Computed values

Calculations on a Pt-for-Zr substitution (PtZr) in baddeleyite (ZrO$_{2}$) (net spin 1 μB at charge +1 and 0 μB at charge 0) with r²SCAN + one-dimensional multiphonon theory with HSE06 coupling (remark: the host also self-traps holes; from an extrapolated curve; near or past the s-wave limit, so it only shows fast capture; such values missed their lab check badly, and real capture can be far faster) yield a hole capture cross section by direct multiphonon emission at 300 K for the defect in charge state 0 of 4.6e-15 cm².

Calculations on an O atom (in OH; bonded to H, and to Si of the surface) of reacted H2O2 (split into 2 × OH (on Si)) on Si$_{0.5}$Ge$_{0.5}$(100)-(2×1) slab whose dimer atoms each carry one Cl (coverage 0.82 per nm²) with PBEsol ΔSCF on r²SCAN+rVV10 geometries (remark: not checked against measurements; one random arrangement of the alloy; other products may be lower) yield an O 1s core-electron binding energy shift (ΔCEBE) from the O with bonded neighbours H and O in H$_{2}$O$_{2}$ vapour of -3.14 eV.

With r²SCAN-D4/SMD//B3LYP-D4, we obtain for the aqueous cleavage of the Ge-H bond of GeH$_{3}$-H by OH⁻ with N(CH$_{3}$)$_{4}$⁺ (3 further explicit waters, etchant at 1 mol/L, its parts already together, associative path) (remark: this method missed its lab check; a structure keeps a stray imaginary mode) a G$_{rel}$ of the 3rd TS (H transfer, T = 25 °C, zero at separated reactants) of 96.9 kJ/mol.

Calculations on a vanadium-for-Zn substitution in ordered ZnSe$_{0.25}$S$_{0.75}$ (space group P$\bar{4}$3m, No. 215) (an ordered alloy) with hybrid DFT (HSE06) (remark: this method missed its lab check on levels) yield a free-to-bound emission linewidth at 300 K (hole capture in charge state 0) of 0.38 eV.

Calculations on the reaction Cl(surface) + 1/2 F2(g) → F(surface) + 1/2 Cl2(g) on partially F-substituted Ge(100)-(2×1):Cl (one Cl per dimer atom, 3.1 Cl nm⁻² exchanged for F) (1.28 nm² cell) with r²SCAN+rVV10 (remark: this method missed its lab check on metals) yield a mean reaction energy between zero coverage and this coverage of -1.51 eV.

Calculations on a self-supporting (110) sphalerite-type GaN film (F-43m) containing 10 cation layers (indexed on a 4.5 × 4.5 × 4.5 Å cell, 2×2 cell, with 3 HF taken up on each face per 57 Å² cell) with one-shot HSE06 on r²SCAN+rVV10 orbitals and geometries (remark: not checked against measurements; sensitive to the arrangement of H) yield an ionisation energy minus that of the adsorbate-free film (taken from the bulk valence band edge, mean of both sides) of 1.31 eV.

With LC-ωPBE-D3(BJ)/SMD//B3LYP-D4, we obtain for the aqueous oxidation of the Si-Si bond of SiH2(NH2)-SiH3 (a cluster model of silicon-rich nitride) by HO2⁻ (3 further explicit waters, etchant at 1 mol/L, multistep oxidation) (remark: this method missed its lab check) a G$_{rel}$ of the reactant complex (RC) at 25 °C, with the infinitely separated reactants set to zero of 14.1 kJ/mol, a ΔG of TS1 for Si-O bond formation at 25 °C with respect to the separate reactants of 33.0 kJ/mol, a free energy of INT1 (bond still intact) relative to isolated reactants at 25 °C of 24.5 kJ/mol, a ΔG of TS2 relative to the separated reactants (Si–O formation and Si–O cleavage, 25 °C) of 43.9 kJ/mol, a ΔG(separated reactants → adduct Int2) at 25 °C of 16.2 kJ/mol and a Gibbs energy of the third transition state relative to the separated reactants (Si-O forms, Si-Si breaks and O-O breaks, 25 °C) of 62.7 kJ/mol.

Calculations on an F atom (in C2F3O2; bonded to C; one of 3 alike) of the adsorbed product of the step OH* + CF3COOH → O2CCF3* + H2O on hydroxylated rutile SnO$_{2}$(110) (OH_t 4.7 nm⁻², OH_br 4.7 nm⁻²) (coverage 0.78 per nm²) with r²SCAN+rVV10 (remark: the product may have lower forms) yield a length of the F–C bond of 1.33 Å and a height along the surface normal, measured from the adsorbate-free slab's topmost heavy atom of 2.9 Å.

With PBEsol on r²SCAN geometries, we obtain for Ca on Al's site in ScAl (space group Pm-3m) (rich limits set by the pure elements or spontaneous vacancies, ignoring other compounds) (remark: not checked against measurements) a solution energy of Ca under Sc-rich conditions, relative to bulk Ca of 1.22 eV and a solution energy of Ca under Al-rich conditions, relative to bulk Ca of 2.15 eV.

With LC-ωPBE-D3(BJ)/SMD//B3LYP-D4, we obtain for the aqueous cleavage of the B-O bond of B(OH)2-OSi(OH)3 (a cluster model of borosilicate glass) by H3PO4 (1 further explicit water, etchant at 1 mol/L, associative path) (remark: this method missed its lab check; the change with temperature is unreliable) a log₁₀(k$_{TST}$/s⁻¹) per bond (80 °C, [etchant] = 1 M) of 4.4 and a log₁₀(k$_{TST}$/s⁻¹) per bond (160 °C, [etchant] = 1 M) of 4.0.

With PBEsol ΔSCF on r²SCAN+rVV10 geometries, we obtain for a C atom (in a molecule with no bond to the surface; bonded to O and Co; one of 6 alike) of intact adsorbed dicobalt hexacarbonyl tert-butylacetylene on a-SiO$_{2}$ with CH$_{3}$ bonded to surface Si at 4.1 groups/nm² (coverage 0.69 per nm²) (remark: not checked against measurements; one small patch, and a learned potential made the glass; less sure, as electrons probably drifted into a level that the hole pulls down) a core-level C 1s binding-energy shift (relative to C bonded to O and Co in gaseous CCTBA, a mean over 6 such atoms) of -0.95 eV.

Calculations on the first transition state in the aqueous oxidation of the Ga-P bond of GaCl$_{2}$(H$_{2}$O)-PH$_{2}$ (a cluster model of GaP) by H$_{2}$O$_{2}$ (3 further explicit waters, etchant at 1 mol/L, multistep oxidation; at this point: H transfer) with B3LYP-D4/C-PCM yield a distance between the central Ga and the leaving P of 2.356 Å and a magnitude of the imaginary vibrational frequency of 1032 1/cm.

With DFT (r2SCAN), we obtain for a near-interface V_P at the Al$_{2}$O$_{3}$/InP(001) interface, In-terminated (2.0 Å into the InP from interface 1, the upper cation-terminated (001) face of InP against Al2O3, at a site bonded to 4 In) (remark: one site in one model; one charge is only metastable; includes a wider rearrangement of the stack; the same calculation in HSE06 missed its lab check) an E(+3/+1) − E$_{V}$, with E$_{V}$ of InP of -0.33 eV and an E(+2/+1) − E$_{V}$, with E$_{V}$ of InP of -0.90 eV.

With rev-vdW-DF2, we obtain for the transition state for S penetration into the Si-terminated NiSi$_{2}$(111) surface (2.0 S atoms/nm², between its most stable site up to 2.58 Å deep and that 2.58 to 5.16 Å deep) (remark: a whole plane shifted sideways, so it may depend on the slab's size) a wavenumber ν̃ of the lower of two localised S modes across the path in a static lattice of 433 1/cm and a S vib. freq. (fixed host, higher of 2 modes ⊥ to path) of 441 1/cm.

With r²SCAN with semicore states, we obtain for an O atom (bonded to 2 In and 2 Zn at 2.03 to 2.17 Å) in a-InZnO (In:Zn = 1:5) (defect-free, quenched sample 4) (remark: such values missed their lab check; a learned potential made the glass) a nuclear quadrupole coupling constant C_Q of ¹⁷O of 2.64 MHz.

With hybrid DFT (HSE06), we obtain for C on O's site with added H near the interface of amorphous SiO2 on β-Ga2O3(-201) (3.2 Å into the β-Ga2O3 from interface 1) (remark: one site in one model; one charge is only metastable; the passivant doesn't stay bonded at the defect; includes a wider rearrangement of the stack; an unsure charge correction; its depth differs with its charge; this method missed its lab check) a (+5/+4) defect level above E$_{V}$ of β-Ga$_{2}$O$_{3}$ of 4.62 eV.

With rev-vdW-DF2, we obtain for the band of the O-H stretch of hydrogen-bonded OH bonded to two Hf (one mode per cell) at the reacting site before the step O-HfCl3* + H2O → O-HfCl2(OH)* + HCl (earlier: HfCl4 binds at O-H and loses Cl as HCl) on HfO$_{2}$ (amorphous, surface OH: 6.7 nm⁻²) (1.2 nm² cell) (remark: such values missed their lab check in r2SCAN+rVV10; one small patch, and a learned potential made the glass) an ω$_{harm}$ of 2468 1/cm.

With BEEF-vdW on rescaled rev-vdW-DF2 geometries, we obtain for subsurface interstitial B under the Si-terminated MnP-type RhSi(011) surface (axes b < a < c, 1.3 B atoms/nm², most stable site up to 2.15 Å deep) (remark: the same calculation in rev-vdW-DF2 missed its lab check on pure metals; metastable, as a structure with a displaced host atom lies lower) an E$_{abs}$(B) vs. BH$_{3}$(g) − 3/2 H$_{2}$(g) (exothermic if < 0) of 0.08 eV and an energy relative to adsorbed B of -0.11 eV.

With r²SCAN molecular dynamics, we obtain for a recoiling O atom in InGaZnO$_{4}$ (layered, Ga/Zn-ordered structure, axes b < a < c, bonded to 3 In and 1 Zn, 182-atom cell at 0 K, kicked about 3° off [100], 60° from pointing at a bonded neighbour, on a line that passes 0.9 Å from the In atom 3.9 Å ahead, one trajectory after a recoil of 14.3 eV) a number of surviving Ga vacancies of 0.00, a number of surviving In vacancies of 0.00, a number of surviving O vacancies of 1, a number of surviving Zn vacancies of 0.00, a number of surviving interstitials, off-site atoms and antisites of 2 and a like-atom replacement count of 0.00.

With transition-state theory on r²SCAN+rVV10, we obtain for a single Os atom adsorbed on Au(100) (remark: this method missed its lab check on barriers; the adatom is metastable, as it's lower once it enters or rearranges the surface) a hopping rate per path in the easiest direction at 25 °C of 1.9e-12 s⁻¹, a hopping rate per path in the easiest direction at 100 °C of 1.5e-07 s⁻¹, a hopping rate per path in the easiest direction at 250 °C of 0.054 s⁻¹ and a hopping rate per path in the easiest direction at 400 °C of 66 s⁻¹.

With DFT (PBEsol), we obtain for Ti substituting for Sc at the Σ11 (113)[1-10] symmetric tilt grain boundary in L12 Al3Sc (0.9 solute atoms per nm²) (remark: not checked against measurements) a minimum E$_{seg}$ with respect to an equivalent bulk Al$_{3}$Sc site (negative if bound) of -0.18 eV.

Calculations on the gas-phase oxidative addition of PH$_{3}$ to Ni(CO)$_{3}$ to form NiH(PH$_{2}$)(CO)$_{3}$ with ωB97X-D3(BJ) (remark: a species has a lower, rearranged form) yield an interatomic distance of the former P–H bond in the product of 3.77 Å, a P-H Mayer BO (cleaved bond, product) of 0.10, a Ni–P internuclear separation for the product's new bond of 2.30 Å, a Mayer bond order (MBO) of the newly formed Ni–P bond in the product of 0.83, a Ni–H internuclear separation for the product's new bond of 1.47 Å and a Mayer bond order (MBO) of the newly formed Ni–H bond in the product of 0.72.

Calculations on a Cl atom (bonded to Hf; accepting 2 H bonds from N; one of 4 alike) of intact adsorbed HfCl4 on TiN(111) slab capped by a complete layer of NH in place of the next N plane (coverage 1.08 per nm²) with r²SCAN+rVV10 (remark: an idealized termination) yield a length of the Cl–Hf bond of 2.46 Å, a shortest H-bond length H···A (accepted from N) of 2.26 Å and a height along the surface normal, measured from the adsorbate-free slab's topmost heavy atom of 2.8 Å.

With DD-r²SCAN, we obtain for a Ca–vacancy defect pair (CaGa–VGa) in beta-Ga$_{2}$O$_{3}$ (on the Ga site with 4 O neighbours at a mean 1.84 Å and the Ga site with 6 O neighbours at a mean 2.00 Å, net spin 1 μB at charge -1 and 0 μB at charge -2) (remark: one charge is never the lowest (negative U); the carrier changes its orbital on the way; the host also self-traps holes; from an extrapolated curve; such barriers missed their lab check, and real ones can be far lower) an E$_{b}$,p (classical, CC diagram, q = -2 before capture) of 0.27 eV.

With DD-r²SCAN, we obtain for an O–vacancy defect pair (OAs–VAs) in cubic GaAs (net spin 0 μB at charge 0 and 1 μB at charge -1) (remark: one charge is never the lowest (negative U); the same atoms are lower as another defect) a total mass-weighted distortion ΔQ (0/-1) of 4.26 amu^½ Å and a largest atom displacement on changing charge state, 0/-1 of 0.43 Å.

With DFT (PBEsol), we obtain for one Pd adatom at the triangular-microfaceted B step of the Al(111) surface (remark: the adatom is metastable, as it's lower once it enters or rearranges the surface) a total-energy difference, adatom at the base of the step minus adatom on the terrace of -0.962 eV.

With DFT (r2SCAN), we obtain for diamond (Fd-3m) with Bi on 3.12% of the C sites (5.5×10²¹ cm⁻³) (periodic array of neutral dopants, at the undoped r2SCAN lattice, no spin-orbit coupling) (remark: not checked against measurements; its carriers are neither clearly free nor bound) a doping-induced shift of the lowest sublevel of the split valence band edge of -1.618 eV, a spectral weight w of the lowest-lying state split from the VB edge of 25 %, a valence band edge shift due to doping (second split component from the bottom) of 0.548 eV and a spectral weight of the second-lowest VBM-derived level of 64 %.

With HSE06 ΔSCF on r²SCAN+rVV10 geometries, we obtain for a surface Al atom (bonded to F and 2 N, and to F of the adsorbate; 1.8 Å below the adsorbate-free surface's top heavy atom) beside reacted CF2 (split into C (on Al and N) and 2 × F (on Al)) on AlN(0001) with 3/4 ML of F (1 ML = one per top-layer Al atom) (coverage 1.00 per nm²) (remark: its lab check passed, but had no case like this; the slab has an unscreened polarization field; the slab's own field lowers the top's lines by roughly 0.55 eV against the substrate's; its calibration, in a metal, may not carry over; other products may be lower) an Al 2p3/2 binding energy (referenced to the vacuum level of the adsorbate-free surface, calibrated to one measured line) of 80.85 eV.

Calculations on Hf$_{0.5}$Zr$_{0.5}$O$_{2}$ (polar orthorhombic, Pca2_1) co-doped with Al on 3.12% and Sc on 3.12% of cation sites, with charge-compensating vacancies on 1.56% of the O sublattice (stress-free, one quasi-random Hf15Zr15AlScO63 cell, lowest unconstrained path found for polarization reversal in 32 formula units) with DFT (r2SCAN) (remark: not checked against measurements) yield an energy barrier for polarization reversal of 33.0 meV per formula unit.

Calculations on H⁺ release from [In(C$_{2}$H$_{3}$N$_{3}$)$_{2}$(H$_{2}$O)$_{4}$]³⁺ to form [In(C$_{2}$H$_{3}$N$_{3}$)$_{2}$(OH)(H$_{2}$O)$_{3}$]²⁺ in aqueous solution (ligand, in any protonation state: 1,2,4-triazole) with ωB97M-V/SMD//B3LYP-D4 with 12 explicit outer waters (remark: this method missed its lab check; the method's mean absolute error on like measurements is 1.6 log units) yield a pK_a at 25 °C of 3.8 and a standard Gibbs free energy of reaction at 25 °C of 21.7 kJ/mol.

With HISS, we obtain for an O vacancy near the interface of amorphous Al2O3 on ZnO(11-20) (1.3 Å into the amorphous Al2O3 from interface 2, at a site bonded to 2 Al + 1 Zn) (remark: one site in one model; one charge is only metastable; a lower structure may be missing; the same calculation in HSE06 missed its lab check) an E(+2/0) − E$_{V}$, with E$_{V}$ of ZnO of 4.18 eV.

With DFT (PBEsol), we obtain for Hf$_{0.5}$Zr$_{0.5}$O$_{2}$:(Zn,W) in the polar Pca2₁ phase, on 3.12% and 3.12% of cation sites respectively (stress-free, one quasi-random Hf15Zr15ZnWO64 cell, single domain, axis 1 the long one and 3 along the polarization as counted from fluorite) (remark: not checked against measurements) a piezoelectric coefficient d$_{33}$ of -2.2 pm/V, a piezoelectric coefficient d$_{31}$ of -4.3 pm/V, a piezoelectric coefficient d$_{32}$ of -2.2 pm/V, a piezoelectric coefficient d$_{15}$ of -3.6 pm/V, a piezoelectric coefficient d$_{24}$ of 8.3 pm/V and an effective piezoelectric coefficient d33,f of a clamped film along c of -4.22 pm/V.